Calculated properties

According to LDA, VCuBe4 (P-3m1) has a formation energy of -0.2 eV/atom.
At the r2SCAN level, LiScBe2Ge2 (P6_3/mmc) shows a density of 4.12 g/cm³, an energy above competing phases of 63 meV/atom, a cohesive energy of 3.87 eV/atom and a states at Fermi level of 0.20 per eV per atom.
At the DD-RSH-CAM with spin-orbit coupling level, Tl2ICl (P4/mmm) shows a calculated excess of the least direct gap over the band gap by DD-RSH-CAM of 0.64 eV.
According to r2SCAN, ScNi4In (F-43m) has a formation energy of -0.4 eV/atom.
At the Boltzmann equation in PET-MAD, on a structure that the potential relaxed and DFT didn't level, Cs2S (Pnma) (temperature: 300) shows a mean lattice thermal conductivity at 300 K by the Boltzmann equation in a learned potential of 0.46 W/(m K), a lattice thermal conductivity in its best direction at 300 K by the Boltzmann equation in a learned potential of 0.50 W/(m K), a lattice thermal conductivity in its worst direction at 300 K by the Boltzmann equation in a learned potential of 0.42 W/(m K), a ratio of the best direction's lattice thermal conductivity to the worst's at 300 K by the Boltzmann equation in a learned potential of 1.19, a mean lattice thermal conductivity with one isotope of each element at 300 K by the Boltzmann equation in a learned potential of 0.46 W/(m K) and a mean width of the phonons, as a share of their frequency, at 300 K by the Boltzmann equation in a learned potential of 6.9 %.
At the PBE level, Mn2Pd4BiSb (R-3m) shows a largest atomic moment of 4.05 μB, a magnetisation of 0.72 T, a size of the spin polarisation at Fermi level of 13 % and a lead of parallel spins over the best other order of 21 meV per magnetic atom.
According to r2SCAN, Na2Zn3SnAs4 (Cm) has a volume of 23 Å³/atom.
According to r2SCAN, SrPaN2 (R-3m) has a calculated band gap of 0.0 eV.
At the r2SCAN level, BeV2O6 (C2) shows a volume of 14 Å³/atom.
At the HSE06 level, Tl2TiO3 (Pnma) shows a calculated least direct gap of 2.95 eV.
According to r2SCAN, niobium(V) oxide (Nb2O5) (C2) (without spin polarization) has a formation energy of -2.8 eV/atom. When Nb2O5 (phase not stated) is measured, the formation enthalpy is -463.2 kcal/mol (298 K).
According to r²SCAN+rVV10, TlAg2InTe4 (I-42m) has a net magnetic moment of 0.0 μB/atom.
At the r²SCAN+rVV10 level, potassium disilicate (K2Si2O5) (P6_3) shows a net magnetic moment of 0.0 μB/atom.
According to r2SCAN, NaBeP (P63/mmc) has a mean electron effective mass of 0.62 m_e.
At the r²SCAN+rVV10 level, tellurium dioxide (TeO2) (Fdd2) shows a density of 5.74 g/cm³ and a cohesive energy of 3.83 eV/atom. Experimentally, TeO2 (P41212) has a cohesive energy of 3.57 eV per atom (heats of formation). Experimentally, TeO2 (paratellurite, P43212) has a density of 6.018 g/cm³ (X-ray).
At the r2SCAN level, CaSiH (R-3m) shows a logarithmic mean energy of the phonons that couple in r2SCAN of 47.2 meV and a product of λ and the phonons' mean square energy in r2SCAN of 1281 meV².